Calculated properties

PBEsol run on (001)-oriented Ga5 Ir6 Ni1 surface (space group No. 71), 19.1 Å film finished: N(E) within ~0.2 eV of EF = 0.584 states/eV per atom, near-EF spin polarization = -16.29 %, largest local magnetic moment (spin contribution) = 0.544 μ_B
HSE06 run on (110)-oriented Al1 Ca2 Sr1 surface (space group No. 123), 10.7 Å film finished: theoretical energy band gap = 0.00 eV